With r2SCAN+rVV10, we obtain for the Cd_Li defect (3-fold site) in anticotunnite Li₂O (1-in-32 replacement) a substitution energy E_sub of 5.01 eV.
With TPSS, we obtain for W₄Mo₅ (space group I4/mmm) a density of electronic states g(E) within roughly 0.4 eV on either side of the Fermi level of 0.587 states/eV per atom.
With HSE, we obtain for Be₃ZnTeS₃ (space group R3m) a mean atomic volume of 17.5 Å³ per atom.
With HSE, we obtain for Si substituting for Sb in BaZn2Sb2 (space group I4/mmm) (1 in 10) a density of electronic states g(E) within roughly 0.4 eV on either side of the Fermi level of 0.220 states/eV per atom.
With GGA-PBEsol, we obtain for NiAgCu₂Al₆ (space group Cm) a mean atomic volume of 14.9 Å³ per atom.
Calculations on the neutral V_Br defect in BaCaBiBr (space group R3̄m) (32-atom supercell) with GGA-PBEsol yield a calculated largest spacing between adjacent energy levels near the Fermi level of 1.479 eV and a calculated gap between the highest occupied and lowest unoccupied levels of 0.000 eV.
Calculations on Sb substituting for Mg in Mg2HgZnSe4 (space group I-42m) (1 in 8) with HSE yield a calculated largest spacing between adjacent energy levels near the Fermi level of 0.933 eV and a calculated gap between the highest occupied and lowest unoccupied levels of 0.000 eV.
With HSE, we obtain for the neutral S_As defect in NpAsS (space group P4/nmm) (24-atom supercell) a density of electronic states g(E) within roughly 0.4 eV on either side of the Fermi level of 0.202 states/eV per atom, a spin polarization near E_F of 25.24 % and a maximum local spin moment of 3.510 Bohr magnetons.
Calculations on Na substituting for Ge in GeS2 (space group I-42d) (1 in 10) with HSE yield a calculated largest spacing between adjacent energy levels near the Fermi level of 1.637 eV, a calculated gap between the highest occupied and lowest unoccupied levels of 1.637 eV, a net spin magnetic moment per cell of 1 Bohr magnetons and a maximum local spin moment of 0.335 Bohr magnetons. Measurements on undoped GeS2 (amorphous) find an optical gap of 3.07 eV.
With r²SCAN, we obtain for the (110) surface of Sc4Zr5 (space group I4/mmm) (6.7 Å film) a calculated band gap of 0.00 eV.
With r²SCAN, we obtain for Li4CuNCl2 (space group Immm) a lattice parameter along the a axis of 3.618 angstrom, a b-axis length of 5.924 angstrom, a c-axis lattice parameter of 11.62 angstrom, a D_calc of 2.349 g/cm³, an average nearest-neighbor distance ⟨d_NN⟩ of 2.078 angstrom and a minimum distance between any two atoms of 1.809 angstrom.
With HSE, we obtain for a neutral Ge vacancy (next to 1 Ir and 5 Pt) in IrPt3Ge4 (space group Pm) (32-atom cell) a density of electronic states g(E) within roughly 0.4 eV on either side of the Fermi level of 0.197 states/eV per atom.
With LDA, we obtain for Zn substituting for Al in V7Al (space group R-3m) (1 in 4) a density of electronic states g(E) within roughly 0.4 eV on either side of the Fermi level of 1.314 states/eV per atom.
Calculations on the (110) surface of TaPt2 (space group I4/mmm) (11.9 Å film) with rMS-RPBEl yield a work function of 4.82 eV.
With MACE-MPA-0 (machine-learned potential), we obtain for Na₂Li₂PtO₄ (space group Cm) a formation energy of -1.40 eV atom⁻¹.
Calculations on the (001) face of La₂Au₄Ag₃ (space group Fmmm) (21.7 Å thick film) with HSE yield a density of electronic states g(E) within roughly 0.2 eV on either side of the Fermi level of 0.406 states/eV per atom.
With r2SCAN+D3(BJ), we obtain for the Ga_Sn defect (site 3 of 4) in TaSn₄S₇Se₃ (space group P3m1) (1-in-12 replacement) a substitution energy E_sub of 0.34 eV.
With r2SCAN+rVV10, we obtain for W2TiMoTe8 (space group P1) a lattice parameter along the a axis of 3.574 angstrom, a b-axis length of 6.227 angstrom and a c-axis lattice parameter of 14.50 angstrom.
With HSE, we obtain for the (101) face of Hf₄NiAl (space group P4/mcc) (8.1 Å thick film) a work function of 3.70 eV.
Calculations on the (110) face of Zr₂MoRh (space group Fm3̄m) (9.2 Å thick film) with r2SCAN+rVV10 yield a density of electronic states g(E) within roughly 0.2 eV on either side of the Fermi level of 0.973 states/eV per atom.
Calculations on Cl substituting for Te in PdTe2 (space group P-3m1) (1 in 36) with GGA-PBEsol yield a density of electronic states g(E) within roughly 0.4 eV on either side of the Fermi level of 0.475 states/eV per atom.
With HISS+SOC, we obtain for the (100) face of SrCo₂N₂ (space group I4/mcm) (12.0 Å thick film) a conduction band minimum below the vacuum level of 2.65 eV.
With r²SCAN, we obtain for CrWMn₂Rh₁₂ (space group I4/mmm) a calculated band gap of 0.00 eV.
Calculations on the C_N defect (site 3 of 3) in CaB₂N₃H₁₃ (space group P2₁/c) (1-in-12 replacement) with HSE06+D3 yield a lattice parameter along the a axis of 10.06 angstrom, a c-axis lattice parameter of 10.07 angstrom, a ⟨d⟩ from the doped site to its 3 NNs of 1.081 angstrom and a change in average atomic volume of 1.386 %.